Formula & System & Theory & Remark & Coating-induced work function change [eV] \\
\hline
bare Cu(111) substrate & ordered monolayer of the phosphonic acid C4H11O3P (R-PO(OH)2 → RPO3H* + ½ H2, R = butyl), molecules packed at 5.21 per nm², 2 to a cell & rev-vdW-DF2 & this kind of calculation missed its lab check; such changes were mostly too negative & -1.10 \\